Computed values

crystal; space group; case; method; remark; result
CaSrO2; I41/amd, #141; small electron polaron; DFT (r2SCAN); no self-trapped carrier was found; self-trapping energy 0.00 eV
Cu2GeTe3(011) surface; Imm2, #44; terminated by half a plane of Cu over Te; r²SCAN+rVV10; -; work function Φ 4.6 eV